Computed values

Calculations on CaYZn4 (No. 44) (wavelength: 633, thickness: 10) with r2SCAN, from the optical spectrum yield an intraband plasma frequency of 4.28 eV.